First-principles data

At the DFT-HSE06 level, a defect pair of a nitrogen vacancy and an yttrium dopant on an aluminum site in AlN (charge 0, spin 1/2, about Cs symmetry, nucleus: Al with 3 N at 1.87 to 1.92 Å, 2.93 Å from the atom with the most spin) shows an e²qQ/h of ²⁷Al of 7.78 MHz, an EFG asymmetry (V$_{xx}$ − V$_{yy}$)/V$_{zz}$ of 0.21, a ∫(ρ↑ − ρ↓) dV over the atom's Voronoi cell of 0.244 electrons, an atomic s spin population ρ$_{s}$ (PAW sphere) of 0.030 electrons, a p contribution to the site's PAW-sphere spin magnetisation of 0.059 electrons and a d-projected spin magnetization within the atom's PAW sphere of 0.007 electrons.